First-principles data

When dissolved Co in RuSi in Pm-3m (rich limits set by the pure elements or spontaneous vacancies, ignoring other compounds) is calculated with DFT (r2SCAN) (remark: this method missed its lab check; a structure wasn't relaxed in its final electronic state; may not be converged with the cell's size; this route is in doubt), the Ru-rich equilibrium activation enthalpy of diffusion via V_Si, with its most stable site as the zero of energy is 3.54 eV and the activation energy for Si-vacancy-mediated diffusion at equilibrium under Si-rich conditions, referenced to the most stable site is 4.35 eV.